Calculated properties

Calculations on Ba2Zn2O2TeSe (P3m1) with r²SCAN yield a refractive indices for light polarised (across c) of 2.384 and a refractive indices for light polarised (along c) of 2.095.
With r²SCAN and r²SCAN+rVV10, we obtain for the cadmium beryllium selenide Cd4BeSe5 (I-4) a refractive indices for light polarised (across c) of 2.520 and a refractive indices for light polarised (along c) of 2.531.
Calculations on SrAg2SiSe4 (I222) with r²SCAN yield a refractive indices for light polarised (along a) of 2.737, a refractive indices for light polarised (along b) of 2.638 and a refractive indices for light polarised (along c) of 2.456.
Calculations on LaInTeO6 (P312) with r²SCAN yield a refractive indices for light polarised (across c) of 1.945 and a refractive indices for light polarised (along c) of 1.873.
Calculations on hexagonal BiPO4 (P3121) with r²SCAN yield a refractive indices for light polarised (across c) of 1.815 and a refractive indices for light polarised (along c) of 1.905.
With r²SCAN and r²SCAN+rVV10, we obtain for BeCN2 (Cm) a refractive indices for light polarised (at θ = 75° from z and φ = 0° from x) of 1.638, a refractive indices for light polarised (at θ = 15° from z and φ = 180° from x) of 2.127 and a refractive indices for light polarised (along b) of 2.247.
Calculations on LaBiCu2O2S2 (P4mm) with r²SCAN yield a refractive indices for light polarised (across c) of 3.003 and a refractive indices for light polarised (along c) of 2.797.
Calculations on Sr2Si5N8 (Pmn21) with r²SCAN yield a refractive indices for light polarised (along a) of 2.058, a refractive indices for light polarised (along b) of 2.078 and a refractive indices for light polarised (along c) of 2.060.
With r²SCAN, we obtain for RbBi(SCN)4 (P21212) a refractive indices for light polarised (along a) of 1.785, a refractive indices for light polarised (along b) of 2.131 and a refractive indices for light polarised (along c) of 2.044.
Calculations on La3Si6N11 (P4bm) with r²SCAN yield a refractive indices for light polarised (across c) of 2.288 and a refractive indices for light polarised (along c) of 2.214.
With r²SCAN, we obtain for AgAlP2Se6 (C2) a refractive indices for light polarised (along z) of 2.215, a refractive indices for light polarised (along a) of 3.017 and a refractive indices for light polarised (along b) of 3.023.
With r²SCAN, we obtain for BaAg2SiSe4 (I-42m) a refractive indices for light polarised (across c) of 2.653 and a refractive indices for light polarised (along c) of 2.412.